{"compound": "CaMg5Sc4", "space_group": "P4/mmm", "system": "La substituting for Sc (next to 8 Mg and 6 Sc), 1 in 16", "method": "PBEsol", "ΔE_sub [eV]": 0.12}